Computed values

cyclo[CCCH(O)CHCHCH] adsorbed on Mo(110)
functional: r2SCAN+rVV10//rev-vdW-DF2
remark: the same calculation in rev-vdW-DF2 missed its lab check
energy of formation from H2O(g), CH4(g) and H2(g): 5.56 eV